First-principles data

At the harmonic transition-state theory on rev-vdW-DF2 level, the step NH3* + F* → NH2* + HF* on NiSi2(111) with Si termination (remark: this method missed its lab check on barriers; no saddle was found on the path) shows a 200 °C forward rate constant per site at unit coverages, log10(k/s⁻¹) of 1.5, a 300 °C forward rate constant per site at unit coverages, log10(k/s⁻¹) of 3.9 and a 400 °C forward rate constant per site at unit coverages, log10(k/s⁻¹) of 5.7. At the harmonic transition-state theory on rev-vdW-DF2 level, H transfer from CH3OH* to Me-amd* to form HMe-amd* and CH3O* on Ru(10-11) (HMe-amd: N,N'-dimethylacetamidine, Me-amd: N,N'-dimethylacetamidinate) (remark: this method missed its lab check on barriers) shows a 200 °C forward rate constant per site at unit coverages, log10(k/s⁻¹) of 9.2, a 300 °C forward rate constant per site at unit coverages, log10(k/s⁻¹) of 9.6, a 400 °C forward rate constant per site at unit coverages, log10(k/s⁻¹) of 10.0 and a base-10 logarithm of the per-site reverse rate constant in s⁻¹ at 300 °C and unit coverages of 6.8. At the harmonic transition-state theory on optB88-vdW//rev-vdW-DF2 level, AlH(CH3)2Cl_ads → AlH(CH3)2_ads + Cl_ads on aluminum-terminated RuAl(100) (remark: the same calculation in rev-vdW-DF2 missed its lab check on barriers) shows a log10 of the rate constant of the forward reaction in s⁻¹ at 200 °C of 11.7, a log10 of the rate constant of the forward reaction in s⁻¹ at 300 °C of 11.9, a log10 of the rate constant of the forward reaction in s⁻¹ at 400 °C of 12.0 and a base-10 logarithm of the per-site reverse rate constant in s⁻¹ at 300 °C and unit coverages of 11.2. At the harmonic transition-state theory on RPBE//rev-vdW-DF2 level, the reaction SiOH* → OH* + Si* on Si-terminated tetragonal WSi2(112) (remark: no saddle, as the path falls straight to the products) shows a log10 of the rate constant of the forward reaction in s⁻¹ at 200 °C of 9.0, a log10 of the rate constant of the forward reaction in s⁻¹ at 300 °C of 9.6, a log10 of the rate constant of the forward reaction in s⁻¹ at 400 °C of 10.0 and a base-10 logarithm of the per-site reverse rate constant in s⁻¹ at 300 °C and unit coverages of 4.1. At the harmonic transition-state theory on optB88-vdW//rev-vdW-DF2 level, the breakup of surface-bound TiCl3 into surface-bound TiCl2 and Cl fragments on (021)-oriented, Si-terminated C49 TiSi2 (crystal axes chosen so that a < c < b) (remark: the same calculation in rev-vdW-DF2 missed its lab check on barriers; the surface itself rearranges) shows a log10 of the rate constant of the forward reaction in s⁻¹ at 200 °C of 8.4, a log10 of the rate constant of the forward reaction in s⁻¹ at 300 °C of 9.2, a log10 of the rate constant of the forward reaction in s⁻¹ at 400 °C of 9.7 and a base-10 logarithm of the per-site reverse rate constant in s⁻¹ at 300 °C and unit coverages of 8.6. According to harmonic transition-state theory on rev-vdW-DF2, the surface reaction NH2N_ads → NH2_ads + N_ads on HfN(100) terminated by both Hf and N atoms (remark: this method missed its lab check on barriers; the program warned about an electronic state) has a log10 of the rate constant of the forward reaction in s⁻¹ at 200 °C of 5.7, a log10 of the rate constant of the forward reaction in s⁻¹ at 300 °C of 7.1, a log10 of the rate constant of the forward reaction in s⁻¹ at 400 °C of 8.0 and a base-10 logarithm of the per-site reverse rate constant in s⁻¹ at 300 °C and unit coverages of -1.9. According to harmonic transition-state theory on RPBE//rev-vdW-DF2, CH2C(CH)NCH_ads → CHC(CH)NCH_ads + H_ads on silicon-terminated CoSi2(111) has a log10 of the rate constant of the forward reaction in s⁻¹ at 200 °C of 4.4, a log10 of the rate constant of the forward reaction in s⁻¹ at 300 °C of 6.0, a log10 of the rate constant of the forward reaction in s⁻¹ at 400 °C of 7.1 and a base-10 logarithm of the per-site reverse rate constant in s⁻¹ at 300 °C and unit coverages of 8.5. At the harmonic transition-state theory on optB88-vdW//rev-vdW-DF2 level, the reaction Ti(CH3CH(CH3)OH)(CH3CH(CH3)O)2N* → Ti(CH3CH(CH3)O)2N* + CH3CH(CH3)OH* on N/Ti-terminated TiN(100) (remark: the same calculation in rev-vdW-DF2 missed its lab check on barriers) shows a log10 of the rate constant of the forward reaction in s⁻¹ at 200 °C of 9.0, a log10 of the rate constant of the forward reaction in s⁻¹ at 300 °C of 9.7, a log10 of the rate constant of the forward reaction in s⁻¹ at 400 °C of 10.2 and a base-10 logarithm of the per-site reverse rate constant in s⁻¹ at 300 °C and unit coverages of 12.7.